First-principles data

- Pt4Y3Ge2 (space group C2/m, no. 12): r2SCAN formation energy from the elements -1.20 eV/atom
- Ba2Ag3InGe4 (space group P-4m2): r2SCAN real dielectric function ε1(633 nm) 4.1, imaginary permittivity ε″ at 633 nm 14
- Be4(P2S6)3 (space group C2/m): r²SCAN+rVV10 hole density-of-states effective mass 3.9 m0, valence band effective density of states Nv at room temperature 1.9e+20 cm^-3, splitting of the top two valence bands 0.02 eV
- Rh3Ni3Cr2 (space group Pmmm, no. 47): r2SCAN shear modulus 120 GPa, Young's modulus (Y) 300 GPa, Poisson's ratio ν 0.25, ρ 9.83 g/cc, bulk modulus of elasticity 202 GPa, universal elastic anisotropy index 0.50
- Sn2SrAs2 (space group R-3m, no. 166), 119Sn Mössbauer spectrum: r²SCAN+rVV10 Sn isomer shift δ (vs. CaSnO3 or SnO2) 2.78 mm/s, QS(Sn) 0.59 mm/s, electric field gradient Vzz at Sn -7.17 ×10²¹ V/m², asymmetry parameter of the electric field gradient at Sn 0.00
- Sn4In3 (space group I4/mmm, no. 139): r2SCAN DOS at EF 0.48 per eV per atom
- GaAuZr6 (space group Pm-3, no. 200): r2SCAN unscreened Drude ħω_p 3.22 eV, first (lowest) plasmon energy 16.03 eV, Q_LSP (−ε′/ε″) at 633 nm 0.68, fraction of incident sunlight absorbed by an opaque specimen 33 %, visible transmittance T_vis at a film thickness of 10 nm 21 %, absorptive part ε2 of the interband dielectric function averaged from 800 to 2500 nm 60
- Cs2Sc2TiSe6 (space group C2/m): r²SCAN+rVV10 calculated energy gap 0.85 eV
- NaOH·4H2O (space group C2): r²SCAN with spin–orbit coupling hole-band spin splitting 0.00 meV, conduction band spin-splitting energy 0.00 meV
- TlKRb2F4 (space group P2/m, no. 10): HSE06 calculated Eg^dir 5.35 eV, calculated fundamental gap including spin–orbit effects 5.03 eV, calculated minimum direct band gap with spin-orbit coupling 5.07 eV
- UMg2TeO8 (space group Cmmm, no. 65): r2SCAN mean atomic volume 11.8 Å³/atom
- TiFeBi2O6 (space group P1, no. 1): r²SCAN+U ΔE to next VB (same spin) 0.95 eV